Calculated properties

With DFT-LDA, we obtain for tetragonal YC$_{2}$ a density of electronic states g(E) within roughly 0.2 eV on either side of the Fermi level of 0.259 states/eV per atom and a mean Fermi speed of 9.286 10⁵ m/s.